[SOGGA] YZrAl4 (F-43m): lowest zone-center optical phonon frequency (negative if imaginary) = 160.0 cm^-1
[DFT-r2SCAN] columbite-type stannic oxide, +0.8% (001) biaxial strain: lowest zone-center optical phonon frequency (negative if imaginary) = 144.2 cm^-1, mean high-frequency relative permittivity = 4.243, polarization-averaged long-wavelength refractive index = 2.060; vs expt.: unstrained SnO2 (P42/mnm): refractive index = 2 (mean index); unstrained SnO2 (rutile, P42/mnm): electronic permittivity = 3.92 (low temperature)
[DFT-PBEsol] Hg2BeSSe2 (P3m1): lowest zone-center optical phonon frequency (negative if imaginary) = 10.65 cm^-1
[DFT (LDA)] yttrium dialuminide (YAl2) (P6/mmm), +2% (0001) biaxial strain: lowest zone-center optical phonon frequency (negative if imaginary) = 158.1 cm^-1
[PET-OMat-S (machine-learned potential)] Cd5Sn3Se8 (R-3m), +3% (0001) biaxial strain: lowest zone-center optical phonon frequency (negative if imaginary) = -43.76 cm^-1
[PET-OMat-S (machine-learned potential)] Ca2Ni3Au (R-3m): lowest zone-center optical phonon frequency (negative if imaginary) = 105.2 cm^-1
[DFT (LDA)] titanium(II) sulfide (TiS) (I41md): lowest zone-center optical phonon frequency (negative if imaginary) = 220.9 cm^-1
[PET-OMat-S (machine-learned potential)] IrPt2Pd (P4/mmm): lowest zone-center optical phonon frequency (negative if imaginary) = 84.10 cm^-1
[r2SCAN+rVV10] GeBi2SeTe3 (R3m), +3.6% biaxial strain parallel to (11-20), zero out-of-plane strain: lowest zone-center optical phonon frequency (negative if imaginary) = 22.28 cm^-1
[DFT-HSE06] LaLiSTe (R-3m): lowest zone-center optical phonon frequency (negative if imaginary) = 53.18 cm^-1
[rVV10] rhombohedral indium(II) selenide, under uniaxial strain of -2% in the [1-100] direction: lowest zone-center optical phonon frequency (negative if imaginary) = 37.07 cm^-1
[DFT-r2SCAN] dicobalt nitride (Co2N) (Pnnm), +1.6% (001) biaxial strain: lowest zone-center optical phonon frequency (negative if imaginary) = 109.2 cm^-1